DFT results

With RPBE ΔSCF on r2SCAN+rVV10 geometries, we obtain for a surface Ru atom (bonded to 9 Ru, and to Mo of the adsorbate; level with the adsorbate-free surface's top heavy atom) beside the adsorbed product of the step MoO2Cl2 → MoO2Cl* + Cl* on adsorbate-free Ru(0001) (surface concentration Γ = 0.99 nm⁻²) (remark: its lab check passed, but had no case like this; the product may have lower forms) a core-level Ru 3d5/2 binding energy (from the Fermi level, calibrated to one measured line) of 279.73 eV and a core-level Ru 3d5/2 binding-energy shift (relative to the substrate's own line) of -0.26 eV.